Calculated properties

gas-phase adduct of Ga(C2H5)3 with PH3 preceding protonolysis to Ga(C2H5)2(PH2) and C2H6, singlet by ωB97X-D3(BJ) => length of the Ga–C bond that is cleaved in the reaction 1.99 angstrom, MBO of the Ga–C bond that breaks in the reaction 0.99, length of the H–P bond that is cleaved in the reaction 1.41 angstrom, MBO of the H–P bond that breaks in the reaction 0.97, Ga–P distance (bond formed in the reaction) 2.59 angstrom, Ga-P Mayer bond order (bond formed by the reaction) 0.35